With r2SCAN+rVV10, we obtain for the reaction WF5* + H2 → WHF4* + HF on amorphous HfO2 with 6.7 OH per nm² plus the O-WF5* groups left by O-H* + WF6 → O-WF5* + HF (1.19 nm² cell) (remark: not checked against measurements; one patch of a glass that a learned potential made; the precursor's own reaction is doubtful) an activation barrier from the adsorbed state of 1.63 eV, a transition-state energy referenced to the reactants at infinite separation of 1.49 eV, a ΔE_r for forming the adsorbed products from the non-interacting reactants of 0.32 eV, a ΔE_r for non-interacting reactants going to non-interacting products of 0.79 eV and a gaseous product desorption energy of 0.46 eV.